{"formula": "InGaZnO₄ (amorphous)", "case": "In atom (neighbours O at 2.01, 2.07, 2.12, 2.18 and 2.44 Å; nearest metal Zn at 3.00 Å; 4.78 Å from the defect) at an O vacancy (charge +1; the missing O was bonded to 2 In and 1 Zn; nearest metals In at 1.9 Å, In at 2.2 Å, Zn at 2.5 Å, Ga at 3.4 Å and Ga at 3.6 Å)", "xc": "HSE06 on r2SCAN geometries", "remark": "not checked against measurements; a learned potential made the glass; this method's Ga and In couplings were 30 to 70% too small in two measured radicals; the isotropic part lacks core polarization; this form is never the stable one in HSE06", "¹¹⁵In Fermi contact hyperfine coupling [MHz]": 34.8, "¹¹⁵In HFCC (smallest-magnitude principal component) [MHz]": 34.2, "principal hyperfine parameter Aii of ¹¹⁵In (second largest in magnitude) [MHz]": 34.5, "¹¹⁵In HFCC (largest-magnitude principal component) [MHz]": 35.8}